crystal  space group  method  E_onset (direct absorption, α = 1/μm) [eV]  calculated absorption edge offset above E_g [eV]  E_onset (direct absorption, α = 10/μm) [eV]  optical absorption coefficient for vertical transitions at a wavelength of 589 nm [per μm]  η_max of an ideal 0.5 μm thick solar cell (direct transitions only) [%]
ilmenite-type zinc metastannate  -  r2SCAN shifted to the HSE06 gap  3.82  0.47  4.55  0.00  0.4
HfCe₂Cs₂Se₆  C2/m, No. 12  r2SCAN+rVV10 shifted to the HSE06 gap  2.99  0.34  4.75  0.00  3.3
C14H16CdN2O6  P21/c  r2SCAN+rVV10 shifted to the HSE06 gap  4.90  0.05  5.02  0.00  0.0
BiInO3  R3c  r2SCAN shifted to the HSE06 gap + spin-orbit coupling  3.99  0.16  3.99  0.00  0.0